Computed values

oxygen vacancy near the interface between amorphous Al2O3 and ZnO(11-20), 1.7 Å into the amorphous Al2O3 from interface 1, at a site bonded to 3 Al
functional: TASK
remark: one site in one model; one charge is only metastable; a nearby site is lower; a lower state of another sort isn't counted; a lower structure may be missing; the same calculation in HSE06 missed its lab check
transition level above valence band of ZnO (+2/+1): 3.22 eV
transition level above valence band of ZnO (+2/0): 2.55 eV

amorphous In-Ga mixed oxide with a molar In-to-Ga ratio of 2:1, O atom (bonded to 4 In; 3.87 Å from the defect) at interstitial H (charge +1; as a hydroxyl; nearest metals In at 2.6 Å, In at 2.6 Å, In at 2.8 Å, Ga at 2.8 Å and Ga at 3.0 Å)
functional: DFT (r2SCAN)
remark: such values missed their lab check; a learned potential made the glass
quadrupole coupling C_Q of ¹⁷O: 1.59 MHz
field-gradient asymmetry η: 0.75

wurtzite AlN in P63mc, Hf on Al's site next to a vacancy of N, net spin 1 μB at charge +1 and 2 μB at charge 0
functional: HISS
remark: such values missed their lab check
vertical emission energy if radiative (electron capture at charge +1): 1.98 eV
vertical photoionization energy (electron release from charge 0): 3.56 eV
vertical emission energy if radiative (hole capture at charge 0): 3.06 eV
vertical photoionization energy (hole release from charge +1): 4.64 eV

aqueous oxidation of the Si-B bond of Si(OH)3-BH3⁻ (a cluster model of boron-doped silicon) by HO2⁻, 3 further explicit waters, etchant at 1 mol/L, one-step oxidation
functional: ωB97M-V/SMD//B3LYP-D4
remark: this method missed its lab check; the change with temperature is unreliable; continuum solvation is poor at so high a charge
Gibbs energy barrier at 80 °C (largest rise from the reactants or any minimum reached first): 94.2 kJ/mol
log10 of the Eyring rate per bond in s⁻¹ (80 °C, 1 mol/L of etchant): -1.1

MoOCl3* → MoCl3* + O* on the Si-terminated Mo5Si3(110) surface
functional: optB88-vdW//rev-vdW-DF2
remark: this method puts whole depositions too far uphill; a bond is so stretched that an adsorbate may be little more than its pieces
reaction energy (each species adsorbed separately): -1.19 eV

cubic BAs in F-43m, Si–Be complex (Si_{B}–Be_{B}), charge 0, atom: As with 2 B at 2.04 Å, 1 Be at 2.13 Å and 1 Si at 2.26 Å, 2.1 Å from the defect
functional: r2SCAN ΔSCF
remark: such values missed their lab check; one k-point can split like atoms by about 0.3 eV
core-level As 3d binding-energy shift (relative to the perfect crystal): -0.37 eV
initial-state part of the As 3d shift (relative to the perfect crystal): -0.38 eV
final-state (screening) part of the As 3d shift (relative to the perfect crystal): 0.01 eV

gaseous BH2(NCO), name: (isocyanato)borane
functional: G0W0@ωB97X-D3(BJ)//ωB97X-D3(BJ)
binding energy of occupied level 1 (counted from the highest, with levels of like energy grouped): 11.3 eV
binding energy of occupied level 2 (counted from the highest, with levels of like energy grouped): 12.3 eV
binding energy of occupied level 3 (counted from the highest, with levels of like energy grouped): 14.1 eV
binding energy of occupied level 4 (counted from the highest, with levels of like energy grouped): 15.8 eV
binding energy of occupied level 5 (counted from the highest, with levels of like energy grouped): 16.6 eV
binding energy of occupied level 6 (counted from the highest, with levels of like energy grouped): 17.9 eV

surface reaction N2O_ads → NO_ads + N_ads on Ir(111) with 9.7 × 10¹⁴ cm⁻² of preadsorbed O, 1.03 nm² cell
functional: RPBE//rev-vdW-DF2
remark: the layer rearranges into a higher form than its reference, and a lower one may exist; the search may have missed a lower arrangement of the layer; it binds differently on the clean surface
energy of the transition state less that on the clean surface, both relative to the gas: 1.36 eV

am-In2O3, mean spectrum of 8 random O atoms, defect-free, quenched sample 7, 1 eV broadening, energy scale calibrated to ZnO's measured peak
functional: r2SCAN with a full core hole
remark: such values missed their lab check; a learned potential made the glass
onset of the O K-edge absorption (where the cross-section reaches 0.25 Mb): 531.43 eV
centroid of the O K-edge absorption (over 528 to 548 eV): 538.19 eV
peak energy of the O K-edge absorption (1st of 2 peaks): 533.3 eV
peak energy of the O K-edge absorption (2nd of 2 peaks): 538.1 eV

(0001) surface of β-Si3N4 covered with NH2 (6.0 nm⁻²) and NH (6.0 nm⁻²), reaction N-SiH3* + N2H4 → N-SiH2(NHNH2)* + H2 (co-reactant's ligand exchange; following N-H* + SiH3(NiPr2) → N-SiH3* + HNiPr2; the grafted Si is bonded to one NH of the surface), 1.50 nm² cell
functional: r2SCAN+rVV10
remark: not checked against measurements
adsorption energy before reaction (negative if bound): -0.43 eV
reaction energy (from the separated reactants to the separated products): -0.46 eV
reaction energy (from the separated reactants to the separated products, at the best site found): -0.67 eV
reaction energy (from the separated reactants to the adsorbed products, before desorption): -0.52 eV
desorption energy of the gaseous product: 0.06 eV

T-phase (P4mm) BaTiO3 (001) layer between two grounded Pt (001) contacts, 17 cation planes thick, ending in TiO2, fcc Pt strained to fit the film, abrupt single-domain model, with Al in place of all the outermost cations at its top interface, polarized toward the top interface, reached by spontaneous reversal from the opposite polarity
functional: PBEsol on r2SCAN+rVV10 geometries
remark: the same calculation in HSE06 missed its lab check; carriers spilled into the film in r2SCAN+rVV10, so barriers and fields reflect a pinned band edge, not the interface
electron barrier (interface that the polarization points away from): 0.22 eV
electron barrier (interface that the polarization points toward): -0.21 eV
hole barrier (interface that the polarization points away from): 1.59 eV
hole barrier (interface that the polarization points toward): 2.02 eV

amorphous In-Ga oxide (In:Ga = 1:2), In atom (bonded to 6 O; 3.32 Å from the defect) at an O vacancy (charge +2; the missing O was bonded to 1 In and 2 Ga; nearest metals Ga at 1.8 Å, In at 2.1 Å, Ga at 2.6 Å, Ga at 3.2 Å and In at 3.3 Å)
functional: DFT (r2SCAN)
remark: such values missed their lab check, which had only other elements; a learned potential made the glass; includes a lasting rearrangement of the glass
quadrupole coupling C_Q of ¹¹⁵In: 204 MHz
field-gradient asymmetry η: 0.29

first intermediate, Si-N cleavage of Si(NHSiH3)2(NH2)-NHSiH3 (silicon nitride cluster) by H3PO4 + H3O⁺ in water, 3 further explicit waters, etchant at 1 mol/L, its parts already together, associative path; at this point: adduct
functional: B3LYP-D4/C-PCM
Si-N distance (bond to the leaving group): 1.757 Å
Si-O distance (new bond): 1.897 Å
angle between the new bond and the bond to the leaving group: 88 degrees

rhombohedral perovskite LaAlO3, vacancy–N complex (V_{Al}–N_{O}), charge +2, C1 symmetry
functional: RPBE at r2SCAN's lattice
mean distance from N to 2 O neighbours (for the defect's N): 1.282 Å

4H-SiC(0001), with one OH on each top Si atom, ordered monolayer of the silanetriol C11H26O3Si (O-H* + R-Si(OH)3 → O-Si(OH)2R* + H2O, R = undecyl)
functional: BEEF-vdW on rev-vdW-DF2 geometries
remark: this kind of calculation missed its lab check; on the hexagonally stacked one of this polytype's two terraces; the silanes aren't cross-linked
packing density with the lowest energy per molecule (out of 3.49, 4.07 and 4.88): 3.49 molecules/nm²

single interstitial Zr atom in a-HfO2, charge +1, Fermi level at mid-gap, mean over cells' lowest sites
functional: r2SCAN+rVV10 on r2SCAN geometries
remark: not checked against measurements; a learned potential made the glass; charge or spin leaves the guest in some cells
solution energy (against bulk Zr): -0.90 eV
solution energy (against a free Zr atom): -6.85 eV

reaction Mo(N(CH3)2)3(NH2)* + H* → Mo(N(CH3)2)2(NH2)* + HN(CH3)2* on Mo/N-terminated β-Mo2N(001)
functional: r2SCAN+rVV10//rev-vdW-DF2
remark: the same calculation in rev-vdW-DF2 missed its lab check; may include the slab's own magnetism; the saddle is only one stage's, and another may be higher; DFT didn't follow the whole path
activation barrier from the separately adsorbed reactants: 1.64 eV

Si0.5Ge0.5(100)-(2×1):H (one H per dimer atom), etch step (*Si)Ge(OH)3 + H2O(g) + H2O(g) → *SiH + Ge(OH)4(g) + H2O(g) (H2O breaking the last Ge-Si back bond, with a second H2O as the proton's relay; once the site has reacted with 2 H2O), at the Ge that starts bonded to O at 1.78, O at 1.79, O at 1.80 and Si at 2.39 Å, whose 2.39 Å bond breaks, 1.22 nm² cell
functional: r2SCAN+rVV10
remark: its k-points omit Γ, so the gap may be too wide; may include the relief of strain in an etched pit; one random arrangement of the alloy
highest occupied level of the slab (after the step, with any gaseous product gone, relative to vacuum): -5.07 eV
lowest unoccupied level of the slab (after the step, with any gaseous product gone, relative to vacuum): -3.26 eV

amorphous InGaZnO4 with 6.9 OH per nm², band of the antisymmetric deformation of SiH3 bonded to O (the lower in wavenumber of 2 such; one mode per cell) at the reacting site after the step O-H* + SiH3(NiPr2) → O-SiH3* + HNiPr2, 1.2 nm² cell
functional: DFT (PBEsol)
remark: such values missed their lab check in r2SCAN+rVV10; one small patch, and a learned potential made the glass; the product may have lower forms
harmonic wavenumber: 883 cm-1

an O vacancy near the interface of SiO2 on the polar faces of 4H-SiC, 2.6 Å into the amorphous SiO2 from interface 2, the C face, (000-1), of 4H-SiC against SiO2, total charge 0, reaction: Si-Si + H2 → Si-H + H-Si
functional: hybrid DFT (HSE06)
remark: one path at one site in one model; not checked against measurements
forward barrier: 2.03 eV
reverse barrier: 3.48 eV
reaction energy (final less initial state): -1.44 eV

amorphous InGaZnO_x (In/Ga/Zn molar ratio 10/1/1), O atom (neighbours Ga at 2.03 Å (which has 5 O), In at 2.11 Å (6 O), In at 2.16 Å (6 O)), defect-free, quenched sample 6, rearranged to a lower form, 1 eV broadening, energy scale calibrated to ZnO's measured peak
functional: r2SCAN with half a core hole
remark: such values missed their lab check; a learned potential made the glass
onset of the O K-edge absorption (where the cross-section reaches 0.25 Mb): 531.19 eV
centroid of the O K-edge absorption (over 528 to 548 eV): 538.45 eV
peak energy of the O K-edge absorption (1st of 5 peaks): 533.4 eV
peak energy of the O K-edge absorption (2nd of 5 peaks): 536.3 eV
peak energy of the O K-edge absorption (3rd of 5 peaks): 539.6 eV
peak energy of the O K-edge absorption (4th of 5 peaks): 542.4 eV

Al(dmap)Cl2 adsorbed on Al/Cu-terminated θ-CuAl2(101), dmap: 1-dimethylamino-2-propoxide
functional: r2SCAN+rVV10//rev-vdW-DF2
remark: the same calculation in rev-vdW-DF2 missed its lab check
adsorption energy (negative if bound): -1.95 eV
formation energy (against Al(s), CH4(g), H2O(g), NH3(g), HCl(g) and H2(g)): -1.11 eV

gas-phase N2H4 activation by RhCl3 through oxidative addition to yield Rh(NH2)2Cl3
functional: PBE0-D3(BJ)//ωB97X-D3(BJ)
remark: the same calculation in ωB97M-V missed its lab check on transition metals' reaction enthalpies; a ground state's spin is unsure
reaction enthalpy at 298 K: -154.9 kJ/mol

O vacancy with added F near the amorphous Hf0.5Zr0.5O2/amorphous SiO2 interface, 1.2 Å into the amorphous Hf0.5Zr0.5O2 from interface 1
functional: HISS
remark: one site in one model; a nearby site is lower; a lower state of another sort isn't counted; a lower structure may be missing; not checked against measurements
binding energy (positive if bound) relative to a free F atom (Fermi level at the VBM of amorphous Hf0.5Zr0.5O2): 2.38 eV
binding energy (positive if bound) relative to a free F atom (Fermi level at mid-gap of amorphous Hf0.5Zr0.5O2): 5.43 eV

c-BN, O–Mg complex (O_{N}–Mg_{B}), charge 0, atom: N with 3 B at 1.50 to 1.51 Å and 1 Mg at 1.82 Å, 1.8 Å from the defect
functional: DFT (r2SCAN)
Bader charge of N (ground state): -2.23 e
change in the Bader charge of N (from the perfect crystal): -0.04 e

clean bixbyite Y2O3(111) surface, etch step CH3F(g) → CH3 (on 1 O) + F (on 3 Y) (CH3F breaking its C-F bond), 1.94 nm² cell
functional: transition-state theory on HSE06-D3(BJ)//r2SCAN+rVV10
remark: not checked against measurements
log10 of the rate of crossing the barrier in s⁻¹ (from the gas at 1 Torr, per free site, 250 °C): -7.9
log10 of the rate of crossing the barrier in s⁻¹ (from the gas at 1 Torr, per free site, 600 °C): -3.5
log10 of the rate constant of crossing the barrier in s⁻¹ (from the adsorbed state, 25 °C): -16.7
log10 of the rate constant of crossing the barrier in s⁻¹ (from the adsorbed state, 250 °C): -4.3
log10 of the rate constant of crossing the barrier in s⁻¹ (from the adsorbed state, 600 °C): 2.4

gas-phase dissociative ionization e⁻ + Co(MeCp)(chd) → Co(MeCp)⁺ + chd + 2 e⁻, chd: 1,3-cyclohexadiene
functional: PBE0-D3(BJ)//ωB97X-D3(BJ)
remark: not checked against measurements; the double hybrid and the other functionals disagree
thermochemical threshold energy at 0 K: 8.94 eV

fluorine–oxygen-vacancy complex in the vicinity of the Si(001)–Si4O5N2 interface, 4.7 Å into the amorphous Si4O5N2 from interface 1
functional: DFT (r2SCAN)
remark: one site in one model; shallow levels aren't counted; its depth differs with its charge
stable charge with the Fermi level at the VBM of Si: 1 e
stable charge with the Fermi level at the CBM of Si: 0.00 e

wurtzite-type AlN with yttrium on 25% of the cation sites, segregated to every second (0001) plane, stress-free, Al36Y12N48 cell, uniform polarization reversal through the layered hexagonal structure
functional: r2SCAN+rVV10
volume per cation site (at the transition state): 23.54 Å³
c/a ratio (at the transition state): 1.203
calculated band gap (at the transition state): 2.12 eV

GaAs, vacancy–B complex (V_{Ga}–B_{Ga}), charge -1, spin 1, about Cs symmetry, nucleus: As with 3 Ga at 2.44 to 2.46 Å, 3.78 Å from the atom with the most spin, mean of 2 alike
functional: PBEsol on HSE06 geometries
net spin on the atom (in its Voronoi cell): 0.260 electrons

monoclinic HfO2, S–N complex (S_{O}–N_{O}), charge 0, spin 1/2, on the O site with 4 Hf at a mean 2.20 Å and the O site with 3 Hf at a mean 2.08 Å, about C1 symmetry, nucleus: Hf with 5 O at 2.06 to 2.25 Å, 1 N at 2.18 Å and 1 S at 2.59 Å, 2.18 Å from the atom with the most spin
functional: hybrid DFT (HSE06)
remark: this charge is never the stable one; the isotropic part lacks core polarization
principal ¹⁷⁷Hf hyperfine value (smallest in size): -14.4 MHz
principal ¹⁷⁷Hf hyperfine value (middle in size): -20.3 MHz
principal ¹⁷⁷Hf hyperfine value (largest in size): -20.6 MHz

amorphous In-Zn mixed oxide with a molar In-to-Zn ratio of 1:3, Zn atom (bonded to 4 O; 2.75 Å from the defect) at an O vacancy holding one H (charge -1; as H on metal; the missing O was bonded to 3 In and 1 Zn; nearest metals In at 1.6 Å, In at 2.0 Å, Zn at 2.3 Å, In at 2.7 Å and In at 3.6 Å)
functional: DFT (r2SCAN)
remark: not checked against measurements; a learned potential made the glass; it may ionize in a larger cell; metals trap two of the electrons, and in HSE06 such forms are almost never as stable as charge +1; without the cell's charged background, about 0.2 eV higher per unit of positive charge; with the core hole its sign may differ
initial-state Zn 1s binding-energy shift (relative to its element's mean in the defect-free film): -0.17 eV
initial-state Zn 1s binding-energy shift (relative to the same atom without the defect): 0.01 eV